First-principles data

interstitial C defect in the near-interface region of a SiO₂/4H-SiC(11-20) stack, 1.3 Å into the amorphous SiO2 from interface 2, bonded to 1 C + 1 H + 1 O + 1 Si at charge +2, bonded to 1 O + 2 Si at charge -2 by HISS (remark: one site in one model; one charge is only metastable; includes a wider rearrangement of the stack; the same calculation in HSE06 missed its lab check) → Fermi level above the 4H-SiC VBM at which charge states -1 and -2 have equal formation energy 4.30 eV